First-principles data

At the PBEsol level, PdNi6Au3Sn2 [P-3m1] shows a density of states within about 0.4 eV of the Fermi energy of 0.774 states/eV per atom.
According to PET-OMAD-S (machine-learned potential), Ni6BBi2 [Fm-3m, No. 225] (-0.5% uniaxial strain parallel to [110]) has an E_strain of -0.161 meV atom⁻¹ and an axial stress under uniaxial loading (tensile positive) of -0.002 GPa.
According to r²SCAN+D3(BJ), ordered TiTaTe0.25Se0.75 [I4mm, No. 107] has a density of states within about 0.4 eV of the Fermi energy of 0.575 states/eV per atom, a modulus of rigidity (Hill average) of 47.65 GPa, an E_VRH of 116.9 GPa, a single-crystal elastic constant C13 of 27.73 GPa, a single-crystal elastic constant C33 of 63.62 GPa and a single-crystal elastic constant C44 of 29.99 GPa.
According to HSE06+D3, C18H10Cl2O2Se2 [P-1] (at 1 GPa) (remark: doubtful) has a conduction-band effective mass of 4.63 m₀.
According to r2SCAN, Cr2Fe5Pd3 [P2/m, No. 10] ([001]–[010] shear strain: +2.25%) has a τ_shear of 1.611 GPa.
At the PBEsol level, a sheet of GeSb2Te4 (+2% uniaxial strain along a shortest lattice vector, other dimensions held) shows a mean distance to the closest neighbouring atom of 2.945 Å, a height difference Δz between the highest and lowest atoms of 10.81 Å, a shortest Ge–neighbor distance in the first coordination shell of 2.792 Å and a first-shell Ge bond distance (max.) of 2.813 Å.
At the PBEsol level, B5SbAs4 [R3m, No. 160] shows a harmonic average of the effective mass of holes over crystal directions of 0.276 m₀.
At the r2SCAN level, NaBa4Ta3O12 [Im-3m, No. 229] shows a conduction-band effective mass of 0.83 m₀.
According to PET-OMAD-S (machine-learned potential), Ta2Nb4As3P3 [Cm] (remark: without LO-TO splitting) has a highest-frequency Γ mode without LO–TO splitting of 395 cm⁻¹.
According to r2SCAN, ZrTi5S8 [Cmmm] has a theoretical density of 4.057 g/cm3, a mean distance to the closest neighbouring atom of 2.456 Å, an a-axis lattice constant of 7.012 Å, a b lattice parameter of 9.751 Å, a lattice parameter c of 7.028 Å and an average distance from the S site to the atoms in its nearest-neighbour shell of 2.482 Å.
At the PET-OMat-S (machine-learned potential) level, ordered In0.5Ga0.5P [Pmm2, No. 25] shows a formation energy of 0.17 eV atom⁻¹.
According to PBEsol, Rb3TaTe4 [I-43m, No. 217] has a mean atomic volume of 41.4 A^3/atom.
At the LDA level, Na3Ba3As2Bi [P-62m, No. 189] (under 3 GPa) shows a mean atomic volume of 28.1 A^3/atom.
According to PET-OMat-S (machine-learned potential), Ta3BC3 [Imm2] (remark: without LO-TO splitting) has a highest-frequency Γ mode without LO–TO splitting of 744 cm⁻¹.
At the SevenNet-0 (machine-learned potential) level, CdAuSn [F-43m, No. 216] shows a formation energy of -0.22 eV atom⁻¹.
At the mTASK level, C26H26S2 [P-1] (at 3 GPa) (remark: doubtful) shows a harmonic average of the effective mass of holes over crystal directions of 1.320 m₀.
At the HSE06 level, tetragonal rutile SnO2 shows a calculated band gap of 2.79 eV. Measurements on SnO2 (P42/mnm) find a band gap of 3.6 eV (0 K).
According to PBEsol, Ti8MoWCo6 [I4/mmm] (on the lattice of Ti8MoWRh6) has a magnetic moment of 0.10 μB/atom.
At the r2SCAN level, Fe3Mn2Pt4Au3 [P2/m] (remark: doubtful: it includes the strain energy of another functional's geometry) shows a formation energy of -0.19 eV atom⁻¹.
According to PBEsol, Ca2MgRh2 [Immm, No. 71] has a softest optical mode frequency at q = 0 (negative if unstable) of 73.27 cm⁻¹.
At the MEAM (force field) level, MnFe3Ni8 [Fmmm, No. 69] (remark: without LO-TO splitting) shows a highest-frequency Γ mode without LO–TO splitting of 293 cm⁻¹.
At the mBEEF level, CdIn2HfO6 [P-6m2] shows a density of states within about 0.2 eV of the Fermi energy of 0.100 states/eV per atom.
According to vdW-DF-cx, Ba2IrRhNb2F2 [P-4m2, No. 115] (remark: doubtful: it includes the strain energy of another functional's geometry) has a formation energy of -1.19 eV atom⁻¹.
At the HSE06 level, YNbSe4 [I41/a] (at 6 GPa) shows a mean atomic volume of 24.0 A^3/atom.